the reaction Ir(EtCp)(cod)* → Ir(cyclo[CCH2CH2CHCHCH2CH2CH])(EtCp)* + H* on Ir(211) precovered with 7.7 NH per nm² (1.82 nm² cell, cod: 1,5-cyclooctadiene) was studied in optB88-vdW//rev-vdW-DF2 (remark: the same calculation in rev-vdW-DF2 missed its lab check on clean surfaces' barriers; the clean surface was searched harder than the layer; it binds differently on the clean surface), where its TS energy shift, covered minus clean surface, gas-referenced equals 3.56 eV. the transition state in the aqueous cleavage of the Si-C bond of Si(OH)3-CH3 (a cluster model of a low-k organosilicate) by water (2 further explicit waters, in pure water, direct path with no adduct; at this point: Si-O forms, Si-C breaks and 3 H transfers) was studied in ωB97M-V/SMD//B3LYP-D4, where its Wiberg bond index of the Si–C bond to the leaving group equals 0.44, its IAO charge on the central Si atom equals 1.83 e, its net atomic charge of the leaving C from IAO population analysis equals -0.91 e and its Wiberg index of the developing Si···O bond equals 0.56. α-quartz SiO2(10-10) with 7.6 vicinal silanols per nm², after adsorbing 1.5 HF per nm² (1.31 nm² cell) was studied in r2SCAN+rVV10 (remark: from a provisional projection), where its average Si-O back-bond ICOHP before surface modification (bonds that stay intact, surface Si that receives 1 added F) equals -8.96 eV and its average Si-O back-bond ICOHP after surface modification (unbroken bonds, surface Si with 1 added F) equals -9.26 eV. Within G0W0@ωB97X-D3(BJ)//ωB97X-D3(BJ), gaseous ZnMePh (name: methyl(phenyl)zinc) is found to have an electron binding energy of occupied level 1, numbered downward from the highest with degenerate levels taken together of 9.0 eV.